Calculated properties

DFT (PBEsol) predicts that NiSi2Y (space group Cmcm) has an E_f of -0.93 eV/atom.